DFT results

Crystal & Space group & System & Functional & Remark & Result \\
\hline
Nb$_2$AlC MAX phase & P6$_3$/mmc & substitutional Ag impurity at the Al site, 12.5% Ag & GGA-PBEsol & - & DOS within ~0.4 eV of E$_F$ 0.410 states/eV per atom \\
PdCuTe$_4$ & P2/m & - & optB88-vdW & - & DOS within ~0.4 eV of E$_F$ 0.531 states/eV per atom \\
zeta-FeZn$_{13}$ & - & substitutional Ga impurity at the Zn site (site 1 of 5), 3.85% Ga & r²SCAN & - & DOS within ~0.4 eV of E$_F$ 0.275 states/eV per atom \\
Zr$_3$TiSe$_8$ & R$\bar{3}$m & substitutional vanadium impurity at the Zr site, 1 in 6 & rVV10 & doubtful: the moment doesn't fit the electron count, so bands are partly filled on this k-mesh & DOS within ~0.4 eV of E$_F$ 0.326 states/eV per atom; spin polarization near the Fermi level 39.32 %; total magnetization of the cell 1.173 μB; maximum atom-resolved spin moment 1.283 μB \\
CaPt7Sb2P2 & I4/mmm & neutral P vacancy, 24-atom cell & GGA-PBEsol & doubtful: the average over energy may be far from the value at the Fermi level itself, and can even change the other way & DOS within ~0.4 eV of E$_F$ 0.375 states/eV per atom \\
Ba$_3$MnSb$_2$O$_6$ & P$\bar{3}$m1 & - & LDA & - & DOS within ~0.4 eV of E$_F$ 0.203 states/eV per atom; spin polarization near the Fermi level 17.04 %; maximum atom-resolved spin moment 3.983 μB \\
Rb$_2$WClBr$_5$ & I4mm & - & mBEEF & - & DOS within ~0.4 eV of E$_F$ 0.858 states/eV per atom \\
SrCa$_2$YSe$_4$ & P2/m & neutral Sr on the Ca site (site 2 of 2), 32-atom cell & AM05 & - & DOS within ~0.4 eV of E$_F$ 0.275 states/eV per atom \\
Sr$_2$Cu$_3$ZnSn$_4$ & C222 & substitutional Al impurity at the Sn site (site 1 of 3), 1 in 12 & vdW-DF3-opt1 & - & DOS within ~0.4 eV of E$_F$ 0.363 states/eV per atom \\
Sc$_3$Zr & P$\bar{6}$m2 & substitutional Hf impurity at the Zr site, 1 in 9 & r²SCAN & - & DOS within ~0.4 eV of E$_F$ 1.514 states/eV per atom \\
hexagonal WC & P-6m2 & Nb substituting for W, 1 in 18 & HSE & - & DOS within ~0.4 eV of E$_F$ 0.147 states/eV per atom \\
orthorhombic WP$_2$ & - & substitutional Rh impurity at the W site, 1 in 12 & HSE & - & DOS within ~0.4 eV of E$_F$ 0.106 states/eV per atom \\